{"formula": "perovskite BaZrO3 with 1 Y for Zr and 1 F for O in 8 formula units", "case": "lowest arrangement found, stress-free, space group Cm, pseudocubic axes a ≤ b ≤ c, single domain at 0 K and fixed strain", "xc": "r²SCAN+rVV10 with PBEsol's Born charges and ε∞", "remark": "this method missed its lab check; the cell is polar, so this may be a frozen ferroelectric's response", "mean static permittivity": 43.5, "static permittivity along a": 47.3, "static permittivity along b": 41.6, "static permittivity along c": 41.6}
{"formula": "Sr-deficient perovskite SrZrO3 with 1 Sr-site vacancy and 2 Sr-site Y per 8 f.u.", "case": "stress-free Pm cell, most stable ordering found, pseudocubic frame with a ≤ b ≤ c, single-domain state at 0 K, strain held fixed", "xc": "DFT-LDA", "remark": "the same calculation in r2SCAN+rVV10 missed its lab check", "mean static permittivity": 27.2, "static permittivity along a": 29.8, "static permittivity along b": 26.8, "static permittivity along c": 25.0}
{"formula": "Sr-deficient perovskite SrZrO3 with 1 Sr-site vacancy and 2 Sr-site Nd per 8 f.u.", "case": "stress-free Pm cell, most stable ordering found, pseudocubic frame with a ≤ b ≤ c, single-domain state at 0 K, strain held fixed", "xc": "GGA-PBEsol", "remark": "the same calculation in r2SCAN+rVV10 missed its lab check; the cell is polar, so this may be a frozen ferroelectric's response", "mean static permittivity": 30.9, "static permittivity along a": 33.5, "static permittivity along b": 30.7, "static permittivity along c": 28.5}
{"formula": "tetragonal Hf0.5Zr0.5O2:S (P42/nmc), 1.56% anion-site substitution", "case": "cell and ions relaxed to zero stress, single Hf16Zr16O63S SQS cell", "xc": "DFT-LDA", "remark": "the same calculation in r2SCAN+rVV10 missed its lab check; linear only in small fields; functionals disagree widely", "mean static permittivity (at fixed strain)": 72.1, "lowest principal static permittivity (at fixed strain)": 19.6, "middle principal static permittivity (at fixed strain)": 62.7, "highest principal static permittivity (at fixed strain)": 134.0}
{"formula": "anatase TiO2 co-doped with 1 Ga and 1 Sb on Ti sites per 16 formula units", "case": "lowest-energy ordering among those searched, stress-free, space group Pm, ideal anatase axes with a ≤ b, single domain at 0 K, strain fixed", "xc": "GGA-PBEsol", "remark": "the same calculation in r2SCAN+rVV10 missed its lab check", "mean static permittivity": 45.6, "static permittivity along a": 55.7, "static permittivity along b": 55.7, "static permittivity along c": 25.5}
{"formula": "rutile TiO2 with 1 Er for Ti and 1 interstitial H in 16 formula units", "case": "lowest arrangement found, stress-free, space group P1, the ideal rutile cell's axes a ≤ b, single domain at 0 K and fixed strain", "xc": "DFT-LDA", "remark": "the same calculation in r2SCAN+rVV10 missed its lab check; the rutile cell can't hold a distortion that may lower it; the cell is polar, so this may be a frozen ferroelectric's response; undoped rutile TiO2 comes out much too soft", "mean static permittivity": 190, "static permittivity along a": 138, "static permittivity along b": 170, "static permittivity along c": 261}
{"formula": "P21/c monoclinic phase of ZrO2 with Ca dopants on 3.12% of cation sites and W co-dopants on 3.12%", "case": "cell and ions relaxed to zero stress, single Zr30CaWO64 SQS cell", "xc": "r²SCAN", "mean static permittivity (at fixed strain)": 20.7, "lowest principal static permittivity (at fixed strain)": 16.8, "middle principal static permittivity (at fixed strain)": 21.8, "highest principal static permittivity (at fixed strain)": 23.5}
{"formula": "tetragonal P42/nmc Hf0.5Zr0.5O2 with Y substituting 6.25% of the cation sites and H substituting 3.12% of the anion sites", "case": "cell and ions relaxed to zero stress, single Hf15Zr15Y2O62H2 SQS cell", "xc": "GGA-PBEsol", "remark": "the same calculation in r2SCAN+rVV10 missed its lab check; functionals disagree widely", "mean static permittivity (at fixed strain)": 55.3, "lowest principal static permittivity (at fixed strain)": 21.0, "middle principal static permittivity (at fixed strain)": 64.4, "highest principal static permittivity (at fixed strain)": 80.5}
{"formula": "Ruddlesden-Popper Sr4Ti3O10 with 2 Ca for Sr in 2 formula units", "case": "lowest arrangement found, stress-free, space group Pc, the ideal Ruddlesden-Popper cell's axes a ≤ b, single domain at 0 K and fixed strain", "xc": "DFT-LDA", "remark": "the same calculation in r2SCAN+rVV10 missed its lab check; the Ruddlesden-Popper cell can't hold tilts that may lower it; the cell is polar, so this may be a frozen ferroelectric's response", "mean static permittivity": 84.5, "static permittivity along a": 109, "static permittivity along b": 109, "static permittivity along c": 35.0}